Calculated properties

Crystal & Case & Method & Remark & Closest Cu-Si separation at the solute atom [Å] & Closest Cu-Ti separation at the solute atom [Å] & Closest Cu-Mo separation at the solute atom [Å] & Hirshfeld spin moment of the Cu solute [μ_B] & Site volume of the Cu solute from Voronoi tessellation [Å³] \\
\hline
Cu_Si at the coincidence interface of tetragonal MoSi$_{2}$(110) with elemental Ti(0001) & most stable site, one solute atom per 0.71 nm², matched at 4:9 surface cells, rotated by 0.1°, Ti strained by 2.8% and 2.5% & r2SCAN & an idealized interface, with no sites tried inside the Ti; a lower structure may exist; a lower, rearranged form isn't counted & 2.48 & 2.58 & 2.66 & 0.00 & 14.0 \\